DFT results

* BiSc2LiO6 [R3, No. 146], neutral Cu interstitial defect (Cu_i), 40-atom simulation cell: r2SCAN meta-GGA total spin moment ms of the cell 1 μ_B, maximum local spin moment 0.644 μ_B